First-principles data

crystal & space group & case & method & remark & lattice thermal conductivity within one 100 nm grain (a) [W/(m K)] & lattice thermal conductivity within one 100 nm grain (b) [W/(m K)] & lattice thermal conductivity within one 100 nm grain (c) [W/(m K)] \\
\hline
Hf₂TiO₆ & No. 136 & for T = 300 K & DFT-r2SCAN & - & 5.0 & 5.0 & 5.4 \\
NiFe2(PO4)2 & P21/c & at 300 K & r2SCAN+U & - & 3.8 & 5.3 & 3.7 \\
MnSnSe₄ & No. 10 & for T = 600 K & r2SCAN+rVV10 & metallic, and in good metals electrons carry most of the heat; the lattice part leaves out scattering by electrons, so may be too high & 3.9 & 4.7 & 0.82 \\
ordered Sr₀.₅Ca₀.₅S & No. 129 & for T = 600 K & r2SCAN+rVV10 & - & 3.8 & 3.8 & 2.1 \\
MgNb₂O₆ & No. 14 & for T = 600 K & DFT-r2SCAN & - & 3.0 & 2.1 & 2.5 \\
ZnGaON & Pmc21 & at 300 K & DFT-r2SCAN & - & 18 & 12 & 16 \\
NiSn(BO3)2 & R-3 & at 300 K & r2SCAN+U & - & 10 & 10 & 7.5 \\
IrTaO₄ & No. 109 & for T = 300 K & DFT-r2SCAN & - & 7.6 & 7.6 & 7.0 \\
CuGa3As2Te2 & P-4m2 & at 300 K & r2SCAN+rVV10 & - & 7.8 & 7.8 & 3.9 \\
EuAl3(BO3)4 & C2 & at 600 K & DFT-r2SCAN & - & 3.2 & 3.2 & 3.1 \\
FeRhF6 & R-3 & at 300 K & r2SCAN+U & - & 8.1 & 8.1 & 12 \\
Sm₂ZrS₅ & No. 62 & for T = 300 K & DFT-r2SCAN & - & 1.5 & 2.4 & 2.0 \\